Computed values

Crystal & Space group & System & Functional & Effective mass of electrons [mₑ] \\
\hline
SnGe2O6 & C222 & - & PBEsol & 0.39 \\
Ga₂SeS & P-6m2, No. 187 & under uniaxial strain of +2% in the [1-100] direction, other dimensions fixed & GLLB-SC & 0.19 \\
Al₂InYN₄ & Pmm2, No. 25 & - & LDA & 0.30 \\
SnTlRbF₆ & P3m1, No. 156 & at the lattice parameters of CsTlSnF₆ & PBE & 1.54 \\